Q: What does LAK on r2SCAN geometries give for F-43m GaAs containing 3.4×10²⁰ cm⁻³ of Zr_Ga defects (1.56% of Ga sites) (neutral dopants in a periodic supercell, undoped r2SCAN lattice parameters, without SOC) (remark: not checked against measurements; one dopant per cell can't show mixed charge states)?
A: The ratio of free-carrier concentration in the host bands to dopant concentration is 0.00.

Task: estimate the rev-vdW-DF2 result for an ordered monolayer of the carboxylic acid C5H10O2 (R-COOH → RCOO* + ½ H2, R = butyl) on bare θ-TaN(0001), ending in Ta (coverage 4.48 molecules nm⁻², 1 per surface cell) (remark: a carboxylate has bent over, and binds through its carbon too).
Answer: number of gauche defects in the tails 0 per cell, mean number of adsorbate–substrate bonds 9 per molecule, average length of the bonds between the molecule's oxygen and surface tantalum 2.29 Å and average length of the bonds between the molecule's carbon and surface tantalum 2.48 Å

Task: estimate the B3LYP-D4/C-PCM result for the third transition state in the aqueous cleavage of the Si-O bond of Si(OH)3-OGe(OH)3 (a cluster model of SiGe's oxide) by HF with H3PO4 (3 further explicit waters, etchant at 1 mol/L, its parts already together, associative path; at this point: Si-O breaks).
Answer: Si–O(leaving group) distance 2.288 Å and imaginary frequency magnitude 133 cm-1

Task: estimate the ωB97X-D3(BJ) result for the vapor-phase protolysis MoO2Br2 + CH3C(O)OH -> MoO2(CH3C(O)O)Br + HBr.
Answer: length of the newly formed Mo–O bond in the first product 2.12 Å, Mo-O Mayer BO (bond formed, product 1) 1.01, q_Hirshfeld(Mo) in product 1 0.90 e, H–Br internuclear separation for the new bond in the second-listed product 1.42 Å and Mayer bond order between the newly bonded H and Br atoms in the second product 0.99

Q: What does HSE06 ΔSCF on r2SCAN geometries give for an Al–Ti defect pair (Al_Hf–Ti_Hf) in monoclinic HfO2 (charge -1, atom: Ti with 7 O at 1.89 to 2.32 Å, part of the defect) (remark: such values missed their lab check, which had only other elements)?
A: The Ti 2p core-level shift with respect to Ti_Hf in the 0 charge state is -0.31 eV.

Experimentally, CdS (P63mc) has a defect level below the conduction band of 32.1 meV (for I, donor, S site) and a defect level below the conduction band of 0.03 eV (for I, donor, S site).
Task: estimate the HSE06 + a hydrogenic model with r2SCAN's band mass result for I on S's site in wurtzite CdS [P63mc] (remark: this method missed its lab check).
Answer: (0/+1) level relative to the valence band maximum 2.20 eV and (0/+1) level's depth below the conduction band minimum 0.03 eV

Q: What does r2SCAN+rVV10 on rev-vdW-DF2 geometries give for an ordered monolayer of the phosphonic acid C18H39O3P (R-PO(OH)2 → RPO3H* + ½ H2, R = octadecyl) on bare TiN(100) surface (remark: this kind of calculation missed its lab check)?
A: The grafting density σ with minimum energy per molecule (σ = 3.2, 3.74 or 4.48) is 4.48 molecules/nm².

Task: estimate the TASK result for substitutional Zn on an Hf site near the amorphous HfO2/amorphous InGaZnO4 interface (at a depth of 5.5 Å in amorphous HfO2 from interface 2, 7-fold coordinated by O) (remark: one site in one model; involves a charge at which the stack's own anions bond to each other; the same calculation in HSE06 missed its lab check).
Answer: disproportionation energy U_eff for 2 D^q → D^(q+1) + D^(q−1), q = -1 -0.24 eV

Task: estimate the HSE06 on r2SCAN geometries result for an O atom (bonded to 4 In; to 3 In without the defect; 3.99 Å from the defect) at interstitial H (charge -1; as a hydroxyl; nearest metals In at 2.5 Å, In at 2.6 Å, In at 2.8 Å, In at 3.0 Å and In at 3.3 Å) in indium gallium oxide (amorphous, 3 In per 1 Ga) (remark: such values missed their lab check; a learned potential made the glass; it may ionize in a larger cell; metals trap two of the electrons, and in HSE06 such forms are almost never as stable as charge +1).
Answer: ¹⁷O quadrupolar coupling constant C_Q -2.58 MHz

Task: estimate the DD-PBE0 on HSE06 geometries result for a Mg–O defect pair (Mg_C–O_C) in diamond (C) (Q = +1, S = 3/2, point group ~Cs) (remark: such values missed their lab check; the ground state is unsure; not corrected for spin contamination; D's sign means little).
Answer: spin-spin dipolar zero-field splitting parameter D -708 MHz and absolute value of the rhombic ZFS parameter E (spin-spin part) 211 MHz

Task: estimate the r2SCAN on r2SCAN+rVV10 geometries result for the reaction Si-H + HCl → Si-Cl + H2 of one molecule with one Si-H bond in silicon-rich hydrogenated amorphous silicon nitride (SiN:H) with 13% H (modelled as Si52N56H16) (at one 1.49 Å bond picked as typical, with the attacked Si bonded to 1 H, 1 N and 2 Si, and the leaving H to 1 Si) (remark: not checked against measurements; the glass is a bond-switching model).
Answer: pre-reactive complex energy relative to the separated reactants (free molecule and empty glass) 0.21 eV

Task: estimate the RPBE//rev-vdW-DF2 result for the elementary step N2H4* → NH2NH* + H* on CH2CHCHCH2-covered Ru(0001) with 2.0 preadsorbed CH2CHCHCH2 per nm² (1.02 nm² surface supercell).
Answer: forward activation barrier from the adsorbed reactant 0.81 eV, transition-state energy relative to the separately adsorbed products 1.42 eV and transition-state destabilization relative to the clean surface, both energies referenced to the gas (positive = less stable) 0.49 eV

Task: estimate the DD-r2SCAN result for S on N's site next to a vacancy of Al in wurtzite AlN [P63mc] (net spin 2 μB at charge 0 and 1 μB at charge -1, in a metastable form at charge -1) (remark: such values missed their lab check).
Answer: structural relaxation energy of the q = 0 state from the atomic positions of the q = -1 state 0.83 eV, Huang–Rhys factor in charge state 0, starting from the geometry of charge state -1 13, 1D effective phonon energy ħΩ, charge 0, 0/-1 CCD 58 meV, structural relaxation energy of the q = -1 state from the atomic positions of the q = 0 state 0.85 eV, Huang–Rhys factor in charge state -1, starting from the geometry of charge state 0 12 and 1D effective phonon energy ħΩ, charge -1, 0/-1 CCD 62 meV

Task: estimate the r2SCAN+rVV10 result for the reaction PH2C(CH3)3(g) → PHC(CH3)3* + H* (dissociative adsorption; PHC(CH3)3 goes to the In atom and H to the As atom) at a threefold atom at the trench's edge and the dimer atom that it bears (bare In and bare As) on adsorbate-free InAs(001)-β2(2×4) (2.96 nm² surface cell) (remark: this method missed its lab check on barriers).
Answer: energy barrier measured from the adsorbed state 1.28 eV, ΔE‡ measured from the infinitely separated reactants 0.12 eV and activation energy for the back reaction 0.80 eV

Q: What does PBEsol ΔSCF on r2SCAN+rVV10 geometries give for a C atom (bonded to 2 H, C and S) of intact adsorbed EtSH on amorphous Ta2O5 with 4.7 OH per nm² (coverage 0.79 per nm²) (remark: its lab check passed, but had no case like this; one small patch, and a learned potential made the glass; the surface is metastable, as it has a lower form)?
A: The C 1s core-level binding energy (CLBE, from the surface's pre-adsorption vacuum level, aligned to one measured peak) is 290.44 eV.

Q: What does r2SCAN+rVV10 give for a bilayer of BiTeBr (Te-Bi-Br from the bottom) on BiTeBr (Br-Bi-Te from the bottom) with its upper layer shifted 5/12 of the cell's long diagonal from AcB BcA stacking (sites lettered from the bottom, anions in capitals, AcB CaB is at 1/3) (remark: not checked against measurements)?
A: The energy relative to AcB CaB stacking is 13.02 meV per unit cell, the spacing of the atomic planes bounding the van der Waals gap is 3.369 Å and the change in electrostatic potential from the bottom vacuum to the top vacuum is -20.2 mV.